First-principles data

MnCo2Sn3 intermetallic (space group Cmmm) / GGA-PBEsol / bulk resistivity at room temperature 50.0 μΩ·cm
barium iron oxide (BaFe4O7) (space group P63/m) / HSE / optical permittivity ε_opt 4.64 / index of refraction (n) 2.15 / refractive index anisotropy (Δn) 0.032 / sub-bandgap reflectance 0.134 / electronic polarizability volume 20.9 Å³ per formula unit
Au2BaSiSe4 (space group I222), 600 K / r2SCAN+rVV10 / frequency at 50% cumulative lattice thermal conductivity for 100 nm grains 28 cm⁻¹ / frequency at 90% cumulative lattice thermal conductivity for 100 nm grains 74 cm⁻¹
calcium tin oxide (Ca3Sn2O7) (space group Cmcm) / HSE / optical permittivity ε_opt 3.56 / index of refraction (n) 1.89 / refractive index anisotropy (Δn) 0.027 / sub-bandgap reflectance 0.094 / electronic polarizability volume 17.3 Å³ per formula unit
strontium aluminum antimonide (Sr3AlSb3) (space group Cmce) / r2SCAN and r2SCAN+rVV10 / maximum polar LO phonon wavenumber 308 cm⁻¹
Sc4SiSe3 (space group I4/mmm) / r²SCAN / lattice vibrational free energy at 50 K 35 meV/atom / lattice vibrational free energy at 100 K 32 meV/atom / lattice vibrational free energy at 200 K 16 meV/atom / lattice vibrational free energy at 298 K -11 meV/atom / lattice vibrational free energy at 600 K -134 meV/atom / lattice vibrational free energy at 1000 K -357 meV/atom
barium platinum hydride (Ba2PtH6) (space group Cmce) / r²SCAN / lattice vibrational free energy at 50 K 125 meV/atom / lattice vibrational free energy at 100 K 122 meV/atom / lattice vibrational free energy at 200 K 110 meV/atom / lattice vibrational free energy at 298 K 93 meV/atom / lattice vibrational free energy at 600 K 14 meV/atom / lattice vibrational free energy at 1000 K -137 meV/atom
Sr2CaBi2 intermetallic (space group P-3m1), holes / HSE06 + spin-orbit coupling / Seebeck coefficient α for a doping density of 1e+18/cm³ at 600 K 312 μV/K / Seebeck coefficient α for a doping density of 1e+19/cm³ at 600 K 295 μV/K / Seebeck coefficient α for a doping density of 1e+20/cm³ at 600 K 132 μV/K / Seebeck coefficient α for a doping density of 1e+21/cm³ at 600 K 37 μV/K
nickel monosilicide (space group Pmmn) / r²SCAN / ρ_a(300 K) 12 μΩ·cm / b-axis resistivity at 300 K 11 μΩ·cm / resistivity parallel to c at 300 K 7.1 μΩ·cm [experiment: NiSi (Pnma): resistivity = 20.2 μΩ cm (293 K), resistivity = 14 μΩ cm]
NiCrO5P (space group C2/c) / r2SCAN+U and HSE06 / wavenumber of the most intense infrared band 1036 cm⁻¹ / integrated molar absorption coefficient of the strongest IR band 1510 km/mol / total intensity of the IR-active modes 7097 km/mol / maximum polar LO phonon wavenumber 1167 cm⁻¹
cubic perovskite cesium manganese chloride / r2SCAN+U+rVV10 and HSE06 / wavenumber of the most intense infrared band 117 cm⁻¹ / integrated molar absorption coefficient of the strongest IR band 518 km/mol / total intensity of the IR-active modes 917 km/mol / maximum polar LO phonon wavenumber 276 cm⁻¹
ruthenium bismuth iodide (RuBi4I2) (space group I4/m) / r²SCAN / hole Fröhlich coupling constant 3.0 / Frohlich parameter (electron) 1.1
CTAS (CTAS), 300 K / r²SCAN / phonon thermal conductivity 1.7 W/m·K / lattice thermal conductivity κ_pure of isotopically pure material 1.7 W/m·K / lattice thermal conductivity at a crystallite size of 100 nm 1.6 W/m·K / phonon thermal diffusivity 0.71 mm²/s / volumetric heat capacity at constant volume 2.39 MJ/(m³ K) / anharmonic linewidth/frequency (heat-capacity-weighted, %) 3.7
CoCu2Sr2O2Se2 (space group I4/mmm) / r²SCAN (remark: without LO-TO splitting) / highest-frequency Γ mode without LO–TO splitting 502 cm⁻¹
CdAg2SiSe2S2 (space group C2) / r²SCAN (remark: signs depend on the cell's orientation) / ionic contribution to the Pockels coefficient r43 1.19 pm/V / ionic contribution to the Pockels coefficient r32 1.17 pm/V / ionic contribution to the Pockels coefficient r52 1.19 pm/V / ionic contribution to the Pockels coefficient r63 0.92 pm/V / ionic contribution to the Pockels coefficient r12 -1.50 pm/V / ionic contribution to the Pockels coefficient r41 0.43 pm/V
ordered Sr0.5Ca0.5FeAsF (space group P4mm) / r²SCAN / average self-force constant of Sr 105 N/m / average self-force constant of Ca 84 N/m / average self-force constant of Fe 133 N/m / average self-force constant of As 139 N/m / average self-force constant of F 79 N/m
copper beryllium gallium telluride (CuBe2GaTe4) (space group I-42m), 600 K / r2SCAN+rVV10 / lattice contribution to the thermal conductivity along a within one grain of size 100 nm 5.5 W/m·K / lattice thermal conductivity along the b axis within a single 100 nm grain 5.5 W/m·K / κ_L along c in a single 100 nm grain 4.0 W/m·K
botallackite (copper oxychloride), 300 K / r2SCAN+rVV10 / frequency at 50% cumulative lattice thermal conductivity for 100 nm grains 75 cm⁻¹ / frequency at 90% cumulative lattice thermal conductivity for 100 nm grains 206 cm⁻¹
ZrOTe (space group P4/nmm), holes / r2SCAN + spin-orbit coupling (remark: The undoped crystal's own electrons and holes change the coefficient by 10 μV/K or more up to 10¹⁸ per cm³ at 600 K and up to 10¹⁹ at 900 K, and the second set's often at heavier doping and lower temperature too. Those values hang on the gap, and on giving electrons and holes the same relaxation time. r2SCAN usually makes a gap too narrow. HSE06 gives these bands a gap of 1.03 eV) / max. power factor/τ (T = 300 K) 12 ×10¹⁰ W/(m K² s) / max. power factor/τ (T = 600 K) 42 ×10¹⁰ W/(m K² s) / max. power factor/τ (T = 900 K) 76 ×10¹⁰ W/(m K² s)
Ga2GeTe (space group I-42d) / HSE06 + spin-orbit coupling / undoped electrical conductivity over relaxation time at 600 K 0.00016 ×10¹⁸ per Ω m s / undoped electrical conductivity over relaxation time at 900 K 0.011 ×10¹⁸ per Ω m s
SbBO3 (space group P21/c), 600 K / r2SCAN+rVV10 / lattice contribution to the thermal conductivity along a within one grain of size 100 nm 1.4 W/m·K / lattice thermal conductivity along the b axis within a single 100 nm grain 0.98 W/m·K / κ_L along c in a single 100 nm grain 1.2 W/m·K
magnesium vanadium oxide (MgV4O8) (space group Pm) / r2SCAN+U and HSE06 / stiffness coefficient c11 246 GPa / stiffness coefficient c12 103 GPa / stiffness coefficient c13 121 GPa / stiffness coefficient c22 290 GPa / stiffness coefficient c23 83.6 GPa / stiffness coefficient c33 210 GPa
strontium gadolinium oxide (SrGd2O4) (space group Fd-3m), 300 K / r²SCAN / cutoff frequency for 50% of the phonon heat transport 43 cm⁻¹ / cutoff frequency for 90% of the phonon heat transport 107 cm⁻¹
2H-molybdenum diselenide (space group P63/mmc) / HSE06 + spin-orbit coupling / intrinsic carrier concentration at 900 K 2.6e+16 per cm³
Ca4GeN4 (space group P-1) / r²SCAN (remark: without LO-TO splitting) / highest-frequency Γ mode without LO–TO splitting 672 cm⁻¹
yttrium magnesium scandium sulfide (YMgScS4) (space group Imma), electrons / HSE06 + spin-orbit coupling / peak relaxation-time-normalized power factor at 300 K with S at least 100 μV K⁻¹ in absolute value 2.7 ×10¹⁰ W/(m K² s) / peak relaxation-time-normalized power factor at 600 K with S at least 100 μV K⁻¹ in absolute value 11 ×10¹⁰ W/(m K² s)
barium magnesium arsenide (Ba2Mg2As3) (space group C2/m) / r2SCAN+rVV10 / E_hull 8 meV/atom / cohesive energy 3.66 eV/atom / crystal density 4.58 g/cm³
Cd2ZrF8·6H2O (space group C2/c) / r2SCAN+rVV10 / root-mean-square displacement of Cd along one axis at 298 K 0.111 angstrom / root-mean-square displacement of Zr along one axis at 298 K 0.091 angstrom / root-mean-square displacement of O along one axis at 298 K 0.132 angstrom / root-mean-square displacement of H along one axis at 298 K 0.176 angstrom / root-mean-square displacement of F along one axis at 298 K 0.133 angstrom
BiMnS2Br (space group C2/m), at 300 K / r²SCAN / 3rd-order/2nd-order force ratio in percent for thermal displacements with classical statistics 18 / 4ph percentage of the scattering rate of heat-carrying modes 12 / off-diagonal contribution to lattice thermal conductivity in percent 16
La2NiPt3Si4 (space group P-4m2) / PBEsol + spin-orbit coupling / maximum phonon energy 43 meV
lutetium oxysulfide (space group P-3m1), 300 K / r²SCAN / κ_ph ∥ a 17 W/m·K / κ_ph ∥ b 17 W/m·K / phonon thermal conductivity parallel to c 11 W/m·K
silver scandium selenide (AgSc5Se8) (space group F-43m), 300 K / r2SCAN+rVV10 / median phonon mean free path for heat conduction 52 nm / thermal-conductivity-weighted median phonon group velocity 1.9 km s⁻¹ / median heat-carrier lifetime 22 ps